With BEEF-vdW + harmonic transition-state theory on rescaled rev-vdW-DF2 geometries and vibrations, we obtain for inward hopping of O at the Al termination of NiAl(100) (most weakly bound O adatom at a coverage of 10.6 atoms/nm² (7 per cell), the rest remaining adsorbed, from its most stable surface site to its most stable subsurface site within 2.15 Å of the surface) (remark: not checked against measurements; the layer reconstructs the surface, and other reconstructions may be lower; metastable, as a structure with a displaced host atom lies lower; a whole plane shifted sideways, so it may depend on the slab's size; rough, as the saddle is mainly a motion of other atoms; the saddle leads to a state with a displaced host atom) a log₁₀ k (T = 200 °C, k in s⁻¹) of -4.2, a log₁₀ k (T = 300 °C, k in s⁻¹) of -1.2 and a log₁₀ k (T = 400 °C, k in s⁻¹) of 0.9.